DFT results

orthorhombic NaO4Cl in Cmcm, (001) surface, 7.1 Å film
functional: MACE-MPA-0 (machine-learned potential)
surface energy γ: 0.15 J/m^2

rhombohedral Al1 Cu1 in R-3m, (11-20) surface, 6.9-Å-thick slab
functional: r²SCAN
surface energy γ: 1.25 J/m^2

monoclinic Ta1 W6 in C2/m, (001) surface, 14.0-Å-thick slab
functional: EAM (force field)
surface energy γ: 3.02 J/m^2

trigonal Cl1 Mg2 P1 in P3m1, (11-20) surface, 7.9-Å-thick slab
functional: SevenNet-l3i5 (machine-learned potential)
surface energy γ: 0.52 J/m^2

Mg2Ti3O8 in C2/m, (100) surface, 14.6 Å film
functional: PBE
surface energy γ: 0.71 J/m^2

cubic In1 K2 Tl1 in F-43m, (110) surface, 8.7-Å-thick slab
functional: CHGNet 0.3.0 (machine-learned potential)
surface energy γ: 0.10 J/m^2

orthorhombic Cd3 Se1 Te2 in Imm2, (010) surface, 13.8-Å-thick slab
functional: PBE
surface energy γ: 0.20 J/m^2

CuAl4 in Immm, (001) surface, 14.0 Å film
functional: EAM (force field)
surface energy γ: 1.02 J/m^2

trigonal Al1 As1 Ga2 P2 in P3m1, (11-20) surface, 5.9-Å-thick slab
functional: MACE-MPA-0 (machine-learned potential)
surface energy γ: 0.71 J/m^2

tetragonal Ge3 Ir1 La1 in I4mm, (100) surface, 8.8-Å-thick slab
functional: optB88-vdW
remark: doubtful: it includes the strain energy of another functional's geometry
surface energy γ: 1.00 J/m^2

Hf2TiN3 in C2/m, (100) surface, 19.9 Å film
functional: PET-OMAD-S (machine-learned potential)
surface energy γ: 1.59 J/m^2

tetragonal Ag1 In2 Sn1 in P4/mmm, (110) surface, 9.4-Å-thick slab
functional: PET-OMat-S (machine-learned potential)
surface energy γ: 0.35 J/m^2